Calculated properties

compound	space group	case	functional	remark	change in unrelaxed cleavage energy per In atom with respect to the pristine crystal [eV]	maximum traction under rigid separation (estimated at the r2SCAN peak-traction opening) [GPa]	relative change in peak traction compared with the pure crystal, estimated at the r2SCAN peak opening [%]
Cu	Fm-3m	cleavage through a sheet of In on Cu sites in the (111) plane, 9.04 In per nm² or 1 per 2 primitive cells of the plane, neutral cell, cut between atomic planes 2.06 Å apart	RPBE on rescaled r²SCAN geometries	not checked against measurements	-0.75	10.1	-41.5